Ba3Pt4In2 (space group C2/m) by DFT (r2SCAN) => electronic density of states N(E<sub>F</sub>) with SO coupling 0.37 per eV per atom